First-principles data

Within DFT (r2SCAN), orthorhombic Au₃AgPd₄Pt (Imm2, #44) is found to have a crystallographic density Dx of 15.16 g/cc, a mean nearest-neighbour distance of 2.804 angstrom, a unit-cell edge length a of 3.957 angstrom, a lattice constant b of 8.543 angstrom, a cell parameter along the c axis of 8.548 angstrom and an Ag–neighbour distance averaged over the 12 closest atoms of 2.841 angstrom.
Ti5Ga (P2/m) was studied in DFT (r2SCAN), where its crystallographic density Dx equals 5.163 g/cc, its mean nearest-neighbour distance equals 2.843 angstrom and its Ga–neighbour distance averaged over the 12 closest atoms equals 2.853 angstrom.
orthorhombic Au₇PtTi (Imm2, #44) was studied in DFT (r2SCAN), where its crystallographic density Dx equals 17.43 g/cc, its mean nearest-neighbour distance equals 2.757 angstrom, its unit-cell edge length a equals 3.903 angstrom, its lattice constant b equals 9.013 angstrom, its cell parameter along the c axis equals 8.785 angstrom and its Pt–neighbour distance averaged over the 12 closest atoms equals 2.904 angstrom.
Within DFT (PBEsol), monoclinic AgCu₃Pd₆Sb₂ (Cm, #8) is found to have a crystallographic density Dx of 10.94 g/cc, a mean nearest-neighbour distance of 2.659 angstrom, a unit-cell edge length a of 8.054 angstrom, a lattice constant b of 7.578 angstrom, a cell parameter along the c axis of 6.207 angstrom and an angle β between the conventional lattice vectors a and c of 108.8 °.